DFT results

| crystal | system | functional | remark | core-level Mg 2p3/2 binding-energy shift (relative to the substrate's own line) [eV] |
|---|---|---|---|---|
| bare MgO(100) surface | surface Mg atom (bonded to 3 O, and to C of the adsorbate; 0.5 Å above the adsorbate-free surface's top heavy atom) beside the adsorbed product of the step AlMe3 → AlMe2* + Me*, θ = 0.71 nm⁻² | PBEsol ΔSCF on r2SCAN+rVV10 geometries | its lab check passed, but had no case like this; the product may have lower forms | -0.10 |